Calculated properties

We ran r2SCAN+rVV10 on a surface Si atom (bonded to H and 3 N; 0.2 Å below the adsorbate-free surface's top heavy atom; Si-N 1.64 to 1.79 Å; one of 2 alike) beside reacted trisilylamine (split into H6NSi3 (on N and Si) and 3 × H (on Si)) on β-Si₃N₄ (0001) surface without adsorbates (coverage 0.67 per nm²) (remark: the surface is metastable, as it has a lower form; other products may be lower) and found that its d(Si–H) is 1.48 Å.

We ran r2SCAN+rVV10 on a Si atom (in SiH2; bonded to 2 H, and to 2 O of the surface) of reacted SiH2Cl2 (split into SiH2 (on O) and 2 × Cl (on La)) on hydroxylated hexagonal La2O3(0001), with 10.0 OH per nm² (coverage 0.83 per nm²) (remark: one of several forms of this termination; the surface is metastable, as it has a lower form; other products may be lower) and found that its d(Si–H) is 1.48 Å, its Si(adsorbate)-O(surface) bond distance is 1.66 Å and its height along the surface normal, measured from the adsorbate-free slab's topmost heavy atom is 1.3 Å.

When a surface Si atom (bonded to H and 2 Si, and to P of the adsorbate; 1.5 Å below the adsorbate-free surface's top heavy atom) beside reacted PCl3 (split into Cl2P (on Si) and Cl (on Si)) on (2×1)-reconstructed Si(100) surface with one Si–OH and one Si–H per dimer, all Si–OH on the same side of the row (coverage 0.85 per nm²) is calculated with r2SCAN+rVV10 (remark: the surface is metastable, as it has a lower form; other products may be lower), the d(Si–H) is 1.50 Å, the minimum Si–Si bond length is 2.35 Å, the max. Si-Si bond distance is 2.36 Å and the Si–P(ads) bond length is 2.32 Å.